* *CH2NCH → *CH2N + *CH on the Si-terminated (112) facet of tetragonal-phase WSi2: RPBE//rev-vdW-DF2 (remark: the barrier may be too low, as DFT didn't follow the whole path) activation barrier relative to the adsorbed reactant 1.72 eV
* reaction Pt(CH3C(O)CHC(CH2)O)(acac)* → Pt(acac)* + CH3C(O)CHC(CH2)O* on Si-terminated PtSi(011) (axes b < a < c), acac: acetylacetonate: rev-vdW-DF2 (remark: this method missed its lab check; the barrier may be far too high, as the path may not begin at the reactant's lowest pose) activation barrier relative to the adsorbed reactant 0.48 eV
* the reaction SiF* → F* + Si* on Rh(111): optB88-vdW//rev-vdW-DF2 (remark: the same calculation in rev-vdW-DF2 missed its lab check) activation barrier relative to the adsorbed reactant 1.90 eV
* reaction B2* → 2 B* on Si-terminated NbSi2(10-12): optB88-vdW//rev-vdW-DF2 (remark: the same calculation in rev-vdW-DF2 missed its lab check; the surface itself rearranges; a lower path, on which other bonds change too, may exist) activation barrier relative to the adsorbed reactant 0.93 eV